According to PBEsol at r2SCAN's lattice, the sulfur-hydrogen pair (S(C)–H(i)) in cubic diamond (carbon) (q = +1, C3v) has a length of the defect's H-S bond of 1.296 Å. According to RPBE-D3//r2SCAN+rVV10, O3 adsorbed on hydroxylated tetragonal SrTiO3(001), SrO-terminated, with 3.3 OH bridging two Sr and 3.3 lattice OH per nm² (not dissociated, surface concentration 0.83E14 cm-2) (remark: not checked against measurements; the gap nearly closes, so it's sensitive to the cell and method; the real surface's reconstruction is left out; the surface is metastable, as it has a lower form; at best metastable, as a reacted form is lower in r2SCAN+rVV10) has a binding energy to the surface (negative if bound) of -0.65 eV. At the rev-vdW-DF2//r2SCAN+rVV10 level, the removal of one surface atom as H2O(g) on HBr-treated TiO2 anatase (001) (bare before treatment, 5.5 HBr/nm² adsorbed) (in-plane supercell area: 1.28 nm2) (remark: not checked against measurements; a rebuilt layer, which a real surface needn't reach; an upper bound; the starting surface has a lower form) shows an E_removal (easiest site found, any ligands from the surface) of 0.87 eV. At the RPBE on r2SCAN geometries level, W on Os's site in OsAl [Pm-3m] (remark: not checked against measurements; may not be converged with the cell's size) shows a heat of solution of tungsten (references: bulk W and bulk Os) of 1.06 eV. At the PBEsol on HSE06 geometries level, the calcium-vacancy pair (Ca(Ga)–V(N)) in wurtzite gallium nitride [P6_3mc, #186] (charge +1, spin 1/2, about Cs symmetry, nucleus: Ca with 3 N at 2.21 to 2.25 Å, part of the defect, 3.21 Å from the atom with the most spin) (remark: the isotropic part lacks core polarization) shows an isotropic ⁴³Ca hyperfine coupling a of -33.0 MHz and an anisotropic ⁴³Ca hyperfine constant b (A∥ = a + 2b) of -4.92 MHz. At the r2SCAN with HSE06 band edges level, boron substituting for indium in c-indium oxide (24d Wyckoff site with 6 oxygen neighbors, average site–O distance 2.19 Å) (remark: the carriers may be the host's own; a charge may not be stable; a further charge may be stable) shows an upper limit of the stable charge-state range of 3 e. According to r2SCAN ΔSCF on r2SCAN+rVV10 geometries, an F atom (bonded to 2 In of the surface; one of 2 alike) of reacted ClF3 (split into Cl (on In and P), 2 × F (on In) and F (on P)) on clean (110) surface of InP (surface coverage 0.68 nm⁻²) (remark: not checked against measurements; other products may be lower) has a F 1s core-level shift vs. the mean of the 3 F atoms bonded to Cl in gas-phase ClF3 of -4.14 eV, an initial-state contribution to the F 1s core-level shift relative to F bonded to Cl in gaseous ClF3, a mean over 3 such atoms of -2.12 eV and a final-state (screening) contribution to the F 1s binding-energy shift relative to F bonded to Cl in gaseous ClF3, averaged over 3 such atoms of -2.02 eV. According to G0W0@r2SCAN + r2SCAN relaxation energies, interstitial Ar in GaAl7N8 [Cm] (an ordered alloy) (remark: the carriers may be the host's own; a lower state may be missing; an unsure finite-size correction; a charge may not be stable; the host's gap may be too narrow; not converged with the cell's size; not checked against measurements) has a double donor level (+/2+) above Ev of 1.39 eV. According to r2SCAN on HSE06 geometries, the silicon-silicon pair (Si(Al)–Si(Al)) in theta-alumina (charge -1, spin 1/2, on the Al site with 4 O at a mean 1.77 Å and the Al site with 6 O at a mean 1.93 Å, about Cs symmetry, nucleus: Al with 6 O at 1.82 to 2.05 Å, 4.78 Å from the atom with the most spin) (remark: this charge is never the stable one; the isotropic part lacks core polarization) has an isotropic hyperfine parameter a for ²⁷Al of 37.2 MHz and a ²⁷Al dipolar hyperfine coupling b (A∥ = a_iso + 2b) of 1.82 MHz. According to r2SCAN on HSE06 geometries, the sulfur-antimony pair (S(Si)–Sb(Si)) in c-silicon (charge 0, spin 1/2, about C3v symmetry, nucleus: Si with 4 Si at 2.35 to 2.36 Å, 3.86 Å from the atom with the most spin, mean of 3 alike) (remark: the cell is far too small for this state; the isotropic part lacks core polarization) has a ²⁹Si Fermi contact term of -18.2 MHz and an axial component b of the ²⁹Si hyperfine tensor (A∥ = a + 2b) of -0.83 MHz. At the DD-PBE0 on r2SCAN geometries level, an Ni atom dissolved interstitially in amorphous In2O3 (net charge +2, mean of the cells) (remark: not checked against measurements; a learned potential made the glass; charge or spin leaves the guest in some cells; an electronic state is unsure) shows a migration barrier over 10 Å from the lowest-energy site of 2.19 eV. At the r2SCAN+rVV10 level, one lead atom on free-standing monolayer 1H-MoS2 with oxygen in place of one sulfur of the upper face (activated state for permeation through the membrane) shows an atom height above the monolayer mid-plane of -0.06 Å, a Bader charge of Pb of 0.85 e, a Hirshfeld moment on Pb of 0.00 μB, a total spin magnetic moment of 0.0 μB, a distance of closest approach between Pb and O atoms of 2.09 Å and a distance of closest approach between Pb and S atoms of 2.44 Å. At the r2SCAN level, an O atom (bonded to 3 Ga; 3.36 Å from the defect) at an O vacancy with one H 2.9 Å away (charge -1; as H on metal; the missing O was bonded to 3 Ga; the metals nearest to the vacant site are Ga at 1.6 Å, Ga at 1.6 Å, Ga at 2.1 Å, Ga at 3.4 Å and Ga at 3.4 Å) in a-Ga-Zn-O (cation ratio Ga:Zn = 5:1) (remark: such values missed their lab check; a learned potential made the glass; metals trap two of the electrons) shows a ¹⁷O quadrupole coupling constant (C_Q) of 4.90 MHz and an asymmetry parameter of the nuclear quadrupole interaction of 0.12. According to HSE06 on r2SCAN geometries, an In atom (bonded to 5 O; to 6 O without the defect; 2.87 Å from the defect) at interstitial H (charge +1; as a hydroxyl; nearest metals Ga at 2.3 Å, In at 2.5 Å, Ga at 2.8 Å, In at 2.9 Å and Zn at 3.0 Å) in amorphous indium gallium zinc oxide with an atomic ratio of In:Ga:Zn = 5:1:3 (remark: such values missed their lab check, which had only other elements; a learned potential made the glass; includes a lasting rearrangement of the glass) has a ¹¹⁵In nuclear quadrupole coupling constant (C_Q) of 254 MHz. According to HSE06-D3(BJ)//r2SCAN+rVV10, the ligand transfer F* + Al(CH3)3 → CH3* + AlF(CH3)2, which hands CH3 to a top Hf atom (originally bonded to 6 F; already with 1 CH3 in place of as many F) on (100) surface of HfF4 (in-plane supercell area: 1.52 nm2) (remark: r2SCAN+rVV10 missed its lab check on barriers; a higher saddle may lie on the way; a lower path may exist; the saddle may be that of another motion) has an intrinsic activation energy (relative to the adsorbed reactant) of 0.56 eV, an energy of the transition state relative to the isolated reactants of -0.54 eV and an energy barrier of the back reaction from the adsorbed products of 0.71 eV. According to TASK, interstitial germanium near the interface of a HfO2/SiO2 stack on Si0.75Ge0.25(001) strained to the Si lattice (0.9 Å into the Si0.75Ge0.25 from interface 4, the lower (001) face of Si0.75Ge0.25 against SiO2, bonded to 3 O at charge +2, bonded to 2 Si at charge -1) (remark: one site in one model; one charge is only metastable; the same calculation in HSE06 missed its lab check) has an E(+1/0) − EV, with EV of Si0.75Ge0.25 of -0.34 eV and an E(0/-1) − EV, with EV of Si0.75Ge0.25 of 1.43 eV. According to RPBE, diffusion of the pair of substitutional Cl and a vacancy on Co sites in bulk CoSi2 (remark: the same calculation in r2SCAN missed its lab check; a path might leave an antisite behind) has a barrier to migration of 2.36 eV. According to LAK on r2SCAN geometries, an O atom (bonded to 2 Ga and 1 Zn at 1.81 to 2.03 Å) in amorphous indium gallium zinc oxide with an atomic ratio of In:Ga:Zn = 3:2:1 (quenched structure 8, no defects) (remark: such values missed their lab check; a learned potential made the glass) has a ¹⁷O quadrupole coupling constant (C_Q) of 4.85 MHz. At the TASK level, carbon substituting for oxygen together with added hydrogen near the amorphous HfO2/amorphous InGaZnO4 interface (a-InGaZnO4 side of interface 1, d = 0.9 Å) (remark: one site in one model; shallow levels aren't counted; the passivant doesn't stay bonded at the defect; includes a wider rearrangement of the stack; its depth differs with its charge) shows a stable charge state at the a-InGaZnO4 VBM of 7 e and a stable defect charge for the Fermi level at the bottom of the conduction band of amorphous InGaZnO4 of 3 e. At the HSE06 ΔSCF level, a Ge atom (bonded to 4 O at 1.72 to 1.89 Å; 2.3 Å from the defect's centre; 2.2 Å into the amorphous GeO2 from the interface) at interstitial H (charge +1; 0.1 Å into the amorphous GeO2 from the interface) in a stack of GeO2/Ge(001) interface (remark: atoms' shifts narrowly missed their lab check; one small model of the interface; includes this model's interface dipole) shows a ΔEB(Ge 2p) referenced to the mean EB inside the Ge without the defect of 3.12 eV. At the HSE06 on r2SCAN geometries level, the recoil ejection of In from the surface of initially bare amorphous InGaZnO4, then modified (O replaced by 2 F: 7.7 per nm²) (kick along the outward normal to the In atom, which has 2 In-O and 4 In-F bonds to the surface and lies 1.78 Å below the highest atom, 1.16 nm² cell at 0 K) (remark: not checked against measurements; a learned potential made the glass) shows an unrelaxed removal energy of neutral In (all atoms fixed) of 14.31 eV. At the transition-state theory on RPBE//r2SCAN+rVV10 level, the reaction O-La(C5H5)2* + H2O → O-La(C5H5)(OH)* + CpH (co-reactant's ligand exchange; following O-H* + LaCp3 → O-La(C5H5)2* + CpH; the grafted La is bonded to two O and two OH of the surface) on α-cristobalite SiO2(101) with a single-silanol density of 4.9 nm⁻² (computational cell spanning 1.63 nm^2) (remark: r2SCAN+rVV10 missed its lab check on barriers; a lower path may exist) shows a log10 of the first-order rate constant in s⁻¹ for barrier crossing from the adsorbed state at 300 °C of 7.7 and a log10 of the first-order rate constant in s⁻¹ for barrier crossing from the adsorbed state at 400 °C of 8.7. According to rev-vdW-DF2, the band of the antisymmetric Si-N stretch of NH2 bonded to two Si (mixed with the bend of NH bonded to two Si; 2 modes per cell) at the reacting site after the step N-MoF5* + N2H4 → N-MoF4(NHNH2)* + HF (earlier: MoF6 binds at N-H and loses F as HF; one surface proton had also moved) on β-Si3N4(0001) with NH2 and NH coverages of 6.0 and 6.0 nm⁻² (slab model with a cell area of 1.5 nm²) (remark: the product may have lower forms) has an average length of the stretching bonds of 1.833 Å. According to DD-RSH-CAM, erbium substituting for barium in tetragonal barium titanate [P4mm, #99] (remark: the perfect host is probably unstable at 0 K; a further charge may be stable; this method missed its lab check) has an upper limit of the stable charge-state range of 1 e and a lowest charge state that is stable of 0.00 e. According to PBEsol ΔSCF on r2SCAN+rVV10 geometries, a C atom (bonded to N and 3 C; one of 2 alike) of intact adsorbed Mo(NtBu)2(NMe2)2 on bare Mo(110) (coverage 0.65 per nm²) (remark: not checked against measurements; at best metastable, as a reacted form is lower) has a core-level C 1s binding-energy shift (relative to C bonded to N and 3 C in gaseous Mo(NtBu)2(NMe2)2, after adding the adsorbate-free surface's work function) of -0.26 eV. At the r2SCAN molecular dynamics level, a recoiling Al atom in AlN [P63mc] (wurtzite structure, bonded to 4 N, 192-atom cell at 0 K, kicked about 3° off [000-1], 69° from pointing at a bonded neighbour, on a line that passes 0.2 Å from the N atom 3.1 Å ahead) shows a max. PKA displacement (E_PKA = 97.2 eV) of 4.43 Å and a max. PKA displacement (E_PKA = 106 eV) of 5.97 Å. According to r2SCAN, orthorhombic hafnium oxide [Pca2_1, #29] (polar o-phase (b < c < a setting), (110)[001] shear, remaining stresses relaxed) has a min. optical phonon freq. (Γ point, 8.8% shear strain, imaginary if < 0) of 2.58 THz. According to PBEsol on rescaled r2SCAN geometries, B(i) diffusion in orthorhombic titanium disilicide [Cmcm, #63] (the diffusing boron pushes a host silicon atom off its site and takes its place along the way) (remark: not checked against measurements; one hop wasn't confirmed by a DFT saddle, so a barrier may be higher; reaching this path from the most stable site may cost more) has a migration energy Em along [001] excluding zero-point energy of 1.30 eV and a ZPE-corrected migration barrier in the [001] direction (ZPE from r2SCAN) of 1.26 eV. According to r2SCAN, F substituting for S at an intrinsic stacking fault (ISF) on (111) in cubic zinc sulfide [F-43m, #216] (charge state +1) has a Bader charge on F at the site closest to the fault plane of -0.80 e, a d_min(F–X) at the site nearest the fault plane, X = any neighboring atom of 2.189 Å, a net atomic charge of F from Bader analysis, far from the fault of -0.80 e and a shortest bond length of F in the bulk-like region away from the fault of 2.052 Å. At the HSE06 on r2SCAN+rVV10 geometries level, 2H-WSe2 (P63/mmc) with 6.25% of the Se atoms replaced by Cl (2.0×10²¹ cm⁻³) (layered crystal in bulk form, neutral dopant superlattice, r2SCAN+rVV10 cell parameters of the undoped host, SOC excluded) (remark: this method missed its lab check) shows a computed Δ(EC − EV) on doping for the host-like band edges of -0.168 eV. At the r2SCAN on r2SCAN+rVV10 geometries level, a C atom (bonded to 3 H and N; C-N 1.48 Å; one of 2 alike) of intact adsorbed AlH3(NMe3) on Ir(111)-(2×2)-O (θ = 1/4, fcc sites) (surface coverage 0.98 nm⁻²) (remark: at best metastable, as a reacted form is lower) shows a Bader charge on C in the ground state of 0.32 e, a Bader charge of C with the core hole (hole charge included) of -0.79 e and a Bader electrons gained by the adsorbate upon core-hole creation (overestimates the charge transfer) of 0.25. At the r2SCAN+rVV10 level, a freestanding Hf0.5Zr0.5O2 membrane with (101) faces and 6 cation layers, derived from the tetragonal P42/nmc polymorph (indexed on a 3.6 × 3.6 × 5.2 Å cell, Hf and Zr in alternate planes, with 2 H2O taken up on each face, doped with 1 Ti for Hf per 45 Å² cell, dopants in the middle layers) (remark: not checked against measurements; the doped film is only metastable; sensitive to the arrangement of H; its sign can depend on which middle layer the dopants took) shows a doping-induced shift in the vacuum-level offset (high-E_vac side minus low-E_vac side, as assigned before doping) of -0.02 eV.